Simulation summary

Ca<sub>6</sub>SiGeO<sub>2</sub> (Fm-3m) by DFT-LDA (remark: doubtful: the cell and its end members may not have kept one structure) → energy of mixing from Ca3GeO and Ca3SiO in the Pm-3m structure 0.001 meV/atom